{"compound": "fluorite-type PtIn2", "system": "Ga incorporated on the In sublattice (GaIn), 2.5% Ga substitution", "method": "N12", "density of states within about 0.4 eV of the Fermi energy [states/eV per atom]": 0.391}
{"compound": "tetragonal Np2Rh2In (100) surface", "space_group": "P4/mbm", "system": "thickness t = 3.7 Å", "method": "DFT (PBEsol)", "average nearest-neighbor distance [Å]": 2.605, "film thickness (nucleus to nucleus) [Å]": 2.621, "shortest nearest-neighbor distance [Å]": 2.585}
{"compound": "tetragonal CuMnTe2", "space_group": "P-4m2", "method": "DFT-LDA", "remark": "doubtful: it includes the strain energy of another functional's geometry", "formation enthalpy [eV atom⁻¹]": 0.19}
{"compound": "trigonal SnSi3O8", "space_group": "P3", "method": "DFT (PBEsol)", "formation enthalpy [eV atom⁻¹]": -2.39}
{"compound": "tetragonal ScTiCo2 (110) surface", "space_group": "P4/mmm", "system": "thickness t = 8.4 Å", "method": "DFT-LDA", "density of states within about 0.2 eV of the Fermi energy [states/eV per atom]": 0.836, "maximum local spin moment [Bohr magnetons]": 0.000, "spin polarisation in the vicinity of the Fermi level [%]": -0.77}
{"compound": "tetragonal LaAg3Al (100) surface", "space_group": "I4mm", "system": "thickness t = 6.4 Å", "method": "r2SCAN+SOC", "remark": "doubtful: it includes the strain energy of another functional's geometry", "surface energy per unit area [J/m2]": 1.02}
{"compound": "delafossite cuprous aluminate", "space_group": "R-3m", "system": "Ir incorporated on the Al sublattice (IrAl), substituted fraction x = 1/7", "method": "HSE06 hybrid DFT", "energy of substitution [eV]": 6.51}
{"compound": "tetragonal Zr4AlAs", "space_group": "P4/mcc", "system": "neutral N in an interstitial position (N(i)), simulation box of 24 atoms", "method": "AM05", "density of states within about 0.4 eV of the Fermi energy [states/eV per atom]": 0.696}
{"compound": "tetragonal Sr3PbTe4", "space_group": "P4/mmm", "method": "PET-OMAD-S (machine-learned potential)", "Hill shear modulus [GPa]": 19.95, "isotropic Young's modulus in the Voigt–Reuss–Hill (VRH) scheme [GPa]": 50.04, "second-order elastic constant C11 [GPa]": 60.44, "second-order elastic constant C12 [GPa]": 34.41, "second-order elastic constant C13 [GPa]": 7.50, "second-order elastic constant C33 [GPa]": 85.84}
{"compound": "LaIr4B4", "space_group": "P42/n", "method": "DFT (PBEsol)", "density of states within about 0.4 eV of the Fermi energy [states/eV per atom]": 0.323}
{"compound": "La2Ag3CuSn4", "space_group": "P-4m2", "system": "neutral Sn vacancy (site 3 of 3), 30-atom cell, from the pure elements", "method": "r2SCAN meta-GGA", "remark": "doubtful: it includes the strain energy of another functional's geometry", "formation enthalpy [eV]": 1.05}
{"compound": "trigonal NiPtBi2 (11-20) surface", "space_group": "P-3m1", "system": "thickness t = 4.3 Å", "method": "r2SCAN meta-GGA", "density of states within about 0.2 eV of the Fermi energy [states/eV per atom]": 0.464}
{"compound": "monoclinic W2ReMo2S6Se4", "space_group": "Cm", "method": "r2SCAN+D3(BJ)", "formation enthalpy [eV atom⁻¹]": -0.76}
{"compound": "trigonal CuGaTe2 (copper gallium telluride)", "space_group": "P3m1", "method": "PET-OMat-S (machine-learned potential)", "volume per atom [Å3/atom]": 28.4}
{"compound": "orthorhombic Y4As3Sb", "space_group": "Cmmm", "system": "S incorporated on the As sublattice (SAs) (site 1 of 2), substituted fraction x = 1/12", "method": "r2SCAN meta-GGA", "density of states within about 0.4 eV of the Fermi energy [states/eV per atom]": 0.120}
{"compound": "orthorhombic Cr3CAs", "space_group": "Cmcm", "method": "HSE06 hybrid DFT", "remark": "not the ground state", "magnetic moment [μB/atom]": 1.55}